Computed values

* NbMoGe4 (100) surface (C2/m), 12.5-Å-thick slab: PBEsol density of states within about 0.2 eV of the Fermi level 0.604 states/eV per atom
* Pd3Cu7 (C2/m): BEEF-vdW density of states within about 0.2 eV of the Fermi level 0.300 states/eV per atom
* Hf2CSi (P6_3/mmc): OFR2 density of states within about 0.2 eV of the Fermi level 0.340 states/eV per atom
* Sc2As (10-10) surface (P-62m), 6.3-Å-thick slab: LDA density of states within about 0.2 eV of the Fermi level 1.226 states/eV per atom
* Ta5Mo2, film, in (0001) orientation,, ~13 Å slab cut parallel to {111} of the cubic parent structure, with Nb occupying the outermost Ta sites: PBEsol density of states within about 0.2 eV of the Fermi level 1.101 states/eV per atom
* YZr4N4 (I4/m): r²SCAN density of states within about 0.2 eV of the Fermi level 0.329 states/eV per atom
* Y4Ag2InGa (11-20) surface (R-3m), 10.2-Å-thick slab: HSE06 density of states within about 0.2 eV of the Fermi level 0.518 states/eV per atom
* MgLaPd (10-10) surface (P-62m), 6.6-Å-thick slab: HSE06 density of states within about 0.2 eV of the Fermi level 0.691 states/eV per atom
* Nb5W4Al (101) surface (P4/mmm), 6.4-Å-thick slab: HSE06 density of states within about 0.2 eV of the Fermi level 0.678 states/eV per atom
* VMoFe2 (P4/mmm): SCAN+rVV10 density of states within about 0.2 eV of the Fermi level 0.464 states/eV per atom, mean Fermi velocity 4.054 10⁵ m/s
* SrPtAuSn2, film, in (100) orientation,, ≈9-Å-thick layer with the outermost Sn substituted by Pb, indices in the ordered crystal's lattice basis: r²SCAN (remark: doubtful) density of states within about 0.2 eV of the Fermi level 0.472 states/eV per atom
* SrAuCuSi2 (100) surface (I-4m2), 6.4-Å-thick slab: r²SCAN (remark: doubtful) density of states within about 0.2 eV of the Fermi level 0.349 states/eV per atom
* Ir5Rh4 (001) surface (Immm), 17.1-Å-thick slab: r²SCAN density of states within about 0.2 eV of the Fermi level 1.090 states/eV per atom
* Zr4SnPN2 (11-20) surface (P-6m2), 8.3-Å-thick slab: r2SCAN+rVV10 density of states within about 0.2 eV of the Fermi level 0.497 states/eV per atom
* FeCoSb4 (110) surface (P2/m), 11.2-Å-thick slab: HSE06 density of states within about 0.2 eV of the Fermi level 0.102 states/eV per atom, spin polarisation near the Fermi level 41.26 %, largest spin moment on one atom 2.481 μB
* WNi3 (P63/mmc): MS-B86bl density of states within about 0.2 eV of the Fermi level 0.947 states/eV per atom